Computed values

- In3Ga2Al2P7 (space group R3m), neutral indium-on-gallium antisite defect (In_Ga) (site 2 of 2), relative to the pure elements, supercell of 42 atoms: AM05 (remark: doubtful: it includes the strain energy of another functional's geometry) formation energy 0.27 eV
- ZnAl5S8 (space group I-4m2), neutral Zn-on-S antisite (next to 3 Al and 1 Zn), 28-atom cell, from the pure elements: r2SCAN formation energy 4.47 eV
- AlB3P4 (space group R3m), neutral boron-site vacancy (V_B) (site 1 of 3), relative to the pure elements, supercell of 32 atoms: LDA (remark: doubtful: it includes the strain energy of another functional's geometry) formation energy 2.90 eV
- MgAuF5 (space group P-1), neutral fluorine-site vacancy (V_F) (site 1 of 3), relative to the pure elements, supercell of 28 atoms: SevenNet-0 (machine-learned potential) formation energy 2.00 eV
- AuAgIn4 (space group P4/mmm), neutral gold-site vacancy (V_Au), relative to the pure elements, supercell of 24 atoms: PET-MAD-S 1.6 (machine-learned potential) formation energy 1.12 eV
- Sc5CuS8 (space group F-43m), neutral scandium-site vacancy (V_Sc) (4-fold site), relative to the pure elements, supercell of 28 atoms: PBEsol formation energy 6.73 eV
- LaRu (space group P63/mmc), neutral Xe interstitial, 32-atom cell, from the pure elements: r²SCAN+rVV10 (remark: doubtful) formation energy 5.92 eV
- Pt4AgZn5 (space group P4/mmm), neutral platinum-site vacancy (V_Pt) (site 2 of 2), relative to the pure elements, supercell of 40 atoms: r²SCAN+SOC (remark: doubtful: it includes the strain energy of another functional's geometry) formation energy 1.29 eV
- Be12Au (space group I4/mmm), neutral H interstitial, 52-atom cell, Au-rich: r²SCAN+SOC formation energy 1.25 eV
- Mo2CoNi (space group P4/mmm), neutral cobalt-site vacancy (V_Co), relative to the pure elements, supercell of 32 atoms: PBEsol formation energy 2.07 eV
- BaMg7Al5 (space group Cm), neutral Al interstitial, 26-atom cell, from the pure elements: PET-OMAD-S (machine-learned potential) formation energy 1.25 eV
- Sc2Pt9Zn (space group P4/mmm), neutral hydrogen interstitial defect (H_i), relative to the pure elements, supercell of 24 atoms: PBEsol formation energy 0.19 eV
- Ti7MoCN3 (space group Cm), neutral Ti vacancy (site 6 of 7), 36-atom cell, from the pure elements: BEEF-vdW (remark: doubtful: it includes the strain energy of another functional's geometry) formation energy 3.94 eV
- Mg2IrCuO6 (space group R3), neutral copper-site vacancy (V_Cu), relative to the pure elements, supercell of 40 atoms: rev-vdW-DF2 (remark: doubtful: it includes the strain energy of another functional's geometry) formation energy 2.83 eV
- TcBr3 (space group Pmmn), neutral Tc vacancy, 32-atom cell, Br-rich: PET-OMat-S (machine-learned potential) (remark: doubtful: it includes the strain energy of another functional's geometry) formation energy -1.99 eV
- CoAl6Ge2 (space group P31m), neutral Ge vacancy, 27-atom cell, from the pure elements: PET-OMAD-S (machine-learned potential) formation energy 1.21 eV
- LiScNiSi (space group F-43m), neutral Li-on-Si antisite, 32-atom cell, from the pure elements: PBEsol formation energy 3.43 eV
- ZrTiN (space group C2/m), neutral Zr vacancy, 36-atom cell, from the pure elements: r²SCAN+SOC (remark: doubtful: it includes the strain energy of another functional's geometry) formation energy 3.69 eV
- Zr5BN4 (space group I4/m), neutral zirconium-site vacancy (V_Zr) (next to 1 B and 5 N), relative to the pure elements, supercell of 30 atoms: LDA (remark: doubtful: it includes the strain energy of another functional's geometry) formation energy 5.21 eV
- ScPdAuZn (space group F-43m), neutral Sc-on-Pd antisite, 32-atom cell, from the pure elements: MACE-MPA-0 (machine-learned potential) formation energy 1.18 eV
- HfTe2 (space group P-3m1), neutral hafnium-site vacancy (V_Hf), -2.4% biaxial (0001) strain, 27-atom supercell, Hf-rich conditions: rev-vdW-DF2 formation energy 4.00 eV
- Rh3Cu (space group C2/m), neutral oxygen interstitial defect (O_i), in the copper-rich limit, using a cell of 32 atoms: HSE06 (remark: doubtful: it includes the strain energy of another functional's geometry) formation energy 0.97 eV
- Ti2Co2Cu2GaAl (space group P-4m2), neutral titanium-site vacancy (V_Ti) (site 2 of 2), relative to the pure elements, supercell of 32 atoms: HSE06 (remark: doubtful: it includes the strain energy of another functional's geometry) formation energy 1.17 eV
- Ti3CoAl8 (space group P2/m), neutral titanium-site vacancy (V_Ti) (next to 12 Al), relative to the pure elements, supercell of 24 atoms: PBEsol formation energy 2.24 eV
- V2FeGa (space group Ama2), neutral vanadium-on-iron antisite defect, relative to the pure elements, supercell of 32 atoms: HSE06 (remark: doubtful: it includes the strain energy of another functional's geometry) formation energy -1.49 eV
- SiGe (space group R3m), neutral Si vacancy (site 5 of 8), 48-atom cell, Si-rich: PBEsol (remark: doubtful) formation energy 2.48 eV
- PdAu2In (space group I-4m2), neutral palladium-on-indium antisite defect (Pd_In), relative to the pure elements, supercell of 32 atoms: r2SCAN formation energy 0.35 eV
- AuCu3 (space group P63/mmc), neutral gold-site vacancy (V_Au), in the gold-rich limit, using a cell of 24 atoms: HSE06 (remark: doubtful: it includes the strain energy of another functional's geometry) formation energy 1.27 eV
- LiCu3MnS4 (space group P-43m), neutral Li vacancy, 36-atom cell, from the pure elements: PBEsol formation energy 1.74 eV
- Ti3IrRhIn3 (space group P-6), neutral rhodium-on-indium antisite defect (Rh_In), relative to the pure elements, supercell of 24 atoms: HSE06 (remark: doubtful: it includes the strain energy of another functional's geometry) formation energy -0.48 eV
- Tl5Te2Br (space group I4/mcm), neutral thallium-site vacancy (V_Tl) (12-fold site), relative to the pure elements, supercell of 32 atoms: SCAN+rVV10 (remark: doubtful: it includes the strain energy of another functional's geometry) formation energy 1.18 eV
- Zr2SnPtSe8 (space group P3m1), neutral selenium-site vacancy (V_Se) (site 8 of 8), relative to the pure elements, supercell of 36 atoms: rev-vdW-DF2 (remark: doubtful: it includes the strain energy of another functional's geometry) formation energy 2.09 eV